First-principles data

[DFT (PBE)] tetragonal LiBe₂SiGe [P4/nmm], -0.5% equibiaxial strain in (001): energy relative to the unstrained cell = 0.294 meV/atom, mean in-plane stress, positive in tension = -0.804 GPa
[EAM (force field)] FeAu7 [I4/mmm], -1% uniaxial strain along [110]: energy relative to the unstrained cell = 0.322 meV/atom, uniaxial stress, positive in tension = -0.622 GPa
[PET-OMat-S (machine-learned potential)] bct tin [I4/mmm], -1.2% equibiaxial strain in (110): energy relative to the unstrained cell = 0.995 meV/atom, mean in-plane stress, positive in tension = -0.428 GPa
[GFN1-xTB (tight binding)] trigonal ordered W₀.₅Mo₀.₅S₀.₅Se₁.₅ [P3m1], +2% equibiaxial strain in (0001), other strain components zero: energy relative to the unstrained cell = 8.604 meV/atom, mean in-plane stress, positive in tension = 3.518 GPa
[bond-order (force field)] tetragonal ordered Cd₀.₅Zn₀.₅Te [P-4m2], -2.4% equibiaxial strain in (110): energy relative to the unstrained cell = 7.963 meV/atom, mean in-plane stress, positive in tension = -1.762 GPa
[SevenNet-l3i5 (machine-learned potential)] ReO3-type tungsten trioxide, uniaxially strained by -1.6% along [001]: energy relative to the unstrained cell = 7.078 meV/atom, uniaxial stress, positive in tension = -10.08 GPa
[PET-OMat-S (machine-learned potential)] monoclinic ordered Mg₀.₂₅Cd₀.₂₅Zn₀.₅O [Pm], +3% equibiaxial strain in (100), other strain components zero: energy relative to the unstrained cell = 16.98 meV/atom, mean in-plane stress, positive in tension = 6.368 GPa
[MACE-MPA-0 (machine-learned potential)] orthorhombic Fe₂CoPt [Amm2], +3% strain along [001], no Poisson relaxation: energy relative to the unstrained cell = 9.085 meV/atom, uniaxial stress, positive in tension = 7.420 GPa
[DFT (PBE)] tetragonal ordered Ba₀.₅Sr₀.₅TiO₃ [P4/mmm], uniaxially strained by +0.5% along [001]: energy relative to the unstrained cell = 0.201 meV/atom, uniaxial stress, positive in tension = 1.180 GPa
[MACE-MPA-0 (machine-learned potential)] Hf2ZrTiO8 [I-42m], +3% biaxial strain in the (001) plane: energy relative to the unstrained cell = 30.83 meV/atom, mean in-plane stress, positive in tension = 14.13 GPa
[SevenNet-0 (machine-learned potential)] rhombohedral TiTaC₂ [R-3m], -0.5% equibiaxial strain in (0001): energy relative to the unstrained cell = 0.731 meV/atom, mean in-plane stress, positive in tension = -2.173 GPa
[PBE+D3(BJ)] monoclinic Sb₄OSe₄Te [Cm], -1.5% equibiaxial strain in (100): energy relative to the unstrained cell = 3.146 meV/atom, mean in-plane stress, positive in tension = -1.290 GPa
[DFT (PBEsol)] tetragonal ordered KAgSe₀.₅Te₀.₅ [P4mm], uniaxially strained by +0.8% along [001]: energy relative to the unstrained cell = 0.142 meV/atom, uniaxial stress, positive in tension = 0.225 GPa
[CHGNet 0.3.0 (machine-learned potential)] hexagonal Fe₃TlTe₃ [P6₃/m], +2.4% strain along [0001], no Poisson relaxation: energy relative to the unstrained cell = 1.369 meV/atom, uniaxial stress, positive in tension = 0.512 GPa
[DFT (PBE)] HfNi2Si2 [I4/mmm], +2.4% biaxial strain in the (001) plane, other dimensions held (remark: doubtful): energy relative to the unstrained cell = 16.58 meV/atom
[PET-MAD-S 1.6 (machine-learned potential)] orthorhombic ScNbGa₂Sb₂ [Amm2], +1.6% equibiaxial strain in (001): energy relative to the unstrained cell = 5.490 meV/atom, mean in-plane stress, positive in tension = 2.686 GPa
[PET-OMAD-S (machine-learned potential)] rhombohedral Mo₄Te₃ [R-3m], -0.8% equibiaxial strain in (0001): energy relative to the unstrained cell = 1.779 meV/atom, mean in-plane stress, positive in tension = -1.875 GPa
[PET-OMAD-S (machine-learned potential)] ZrCoBi [F-43m], +1.5% uniaxial strain along [110]: energy relative to the unstrained cell = 2.120 meV/atom, uniaxial stress, positive in tension = 2.301 GPa
[DFT (PBEsol)] B4 magnesium selenide, +4.5% equibiaxial strain in (11-20): energy relative to the unstrained cell = 22.16 meV/atom, mean in-plane stress, positive in tension = 3.198 GPa
[DFT (PBE)] trigonal AlBN₂ [P3m1], -1.5% equibiaxial strain in (0001): energy relative to the unstrained cell = 6.866 meV/atom, mean in-plane stress, positive in tension = -8.538 GPa
[PBE+D3] rock salt lanthanum phosphide [Fm-3m], [110]–[001] shear strain: +1.2%: energy relative to the unstrained cell = 0.382 meV/atom, shear stress = 0.373 GPa
[GFN1-xTB (tight binding)] alpha-Ga2O3 [R-3c], +2.4% biaxial strain in the (0001) plane: energy relative to the unstrained cell = 10.55 meV/atom, mean in-plane stress, positive in tension = 6.566 GPa
[MACE-MPA-0 (machine-learned potential)] tetragonal Re₂MoO₉ [P4/mmm], uniaxially strained by -2% along [110]: energy relative to the unstrained cell = 3.357 meV/atom, uniaxial stress, positive in tension = -3.871 GPa
[PET-OMAD-S (machine-learned potential)] trigonal Hf₂Zr₃TiN₆ [P3m1], -3.6% equibiaxial strain in (0001), other strain components zero: energy relative to the unstrained cell = 55.20 meV/atom, mean in-plane stress, positive in tension = -23.77 GPa
[MS2] Al2PAs [P-4m2], +5.4% shear strain between [100] and [001]: energy relative to the unstrained cell = 12.28 meV/atom, shear stress = 3.366 GPa
[PET-OMat-S+D3(BJ) (machine-learned potential)] monoclinic arsenic triselenide [C2/m], +1% equibiaxial strain in (100): energy relative to the unstrained cell = 1.353 meV/atom, mean in-plane stress, positive in tension = 0.894 GPa
[DFT (PBEsol)] cubic CsHgBr₃ [Pm-3m], uniaxially strained by -1% along [111]: energy relative to the unstrained cell = 0.242 meV/atom, uniaxial stress, positive in tension = -0.215 GPa
[DFT (PBEsol)] tetragonal ordered Mo₀.₅W₀.₅O₃ [P4mm], uniaxially strained by +1.5% along [100]: energy relative to the unstrained cell = 1.966 meV/atom, uniaxial stress, positive in tension = 3.193 GPa
[DFT (PBE)] Mg3Sb2P4 [P-43m], +3.6% biaxial strain in the (001) plane (remark: doubtful): energy relative to the unstrained cell = 13.70 meV/atom
[PET-OMAD-S (machine-learned potential)] tetragonal RuPt [P4/mmm], -0.8% equibiaxial strain in (001): energy relative to the unstrained cell = 2.790 meV/atom, mean in-plane stress, positive in tension = -4.026 GPa
[DFT (PBE)] tetragonal ordered NaCl₀.₇₅Br₀.₂₅ [I4/mmm], +0.75% equibiaxial strain in (100): energy relative to the unstrained cell = 0.189 meV/atom, mean in-plane stress, positive in tension = 0.370 GPa
[SevenNet-l3i5 (machine-learned potential)] CoPdSi2 [P21/m], +3.6% shear strain between [100] and [010]: energy relative to the unstrained cell = 2.648 meV/atom, shear stress = 1.751 GPa